Calculated properties

| Crystal | System | Method | Remark | Result |
|---|---|---|---|---|
| β-Si3N4(0001) with surface group densities of 6.0 nm⁻² for NH2 and 6.0 nm⁻² for NH | etch step (*N)2(*NH)SiBr + HF(g) → (*N)2(*NH)SiF + HBr(g) (HF replacing Br), A_cell = 1.50 nm² | HSE06-D3(BJ)//r²SCAN+rVV10 | not checked against measurements | adsorption energy before reaction (negative if bound) -0.76 eV |
| Si(100)-(2×1), with one H on each dimer atom | etch step (*Si)2(*SiH)Si• + HBr(g) → (*Si)2(*SiH)SiBr + H(g) (the dangling bond taking Br from HBr), 1.18 nm² cell | HSE06-D3(BJ)//r²SCAN+rVV10 with a CCSD(T) cluster correction | not checked against measurements | adsorption energy before reaction (negative if bound) -0.12 eV; reaction energy (from the separated reactants to the separated products) 0.21 eV; reaction energy (from the separated reactants to the adsorbed products, before desorption) 0.26 eV; desorption energy of the gaseous product -0.05 eV |
| α-cristobalite SiO2(101) with 4.9 single silanols per nm² | reaction O-Fe(C5H5)* + H2O → O-Fe(OH)* + CpH (co-reactant's ligand exchange; following O-H* + FeCp2 → O-Fe(C5H5)* + CpH; the grafted Fe is bonded to one O and one OH of the surface), 1.63 nm² cell | rev-vdW-DF2//r²SCAN+rVV10 | not checked against measurements | adsorption energy before reaction (negative if bound) -0.76 eV; reaction energy (from the separated reactants to the separated products) 0.49 eV; reaction energy (from the separated reactants to the separated products, at the best site found) 0.26 eV; reaction energy (from the separated reactants to the adsorbed products, before desorption) -0.50 eV; desorption energy of the gaseous product 0.98 eV |